Sn₅Cu₆Ca₃ (Immm, No. 71) by DFT-r2SCAN -> N(EF) including spin-orbit coupling 0.36 per eV per atom